DFT results

We ran r2SCAN+rVV10 on CaGaI3 (calcium gallium iodide) (#12) and found that its mean Bader basin volume (Ca) is 14.6 Å³, its mean Bader basin volume (Ga) is 24.4 Å³ and its mean Bader basin volume (I) is 51.6 Å³.
When intermetallic La8PdAl2 (#12) is calculated with r²SCAN, the mean Bader basin volume (La) is 29.8 Å³, the mean Bader basin volume (Pd) is 32.7 Å³ and the mean Bader basin volume (Al) is 35.0 Å³.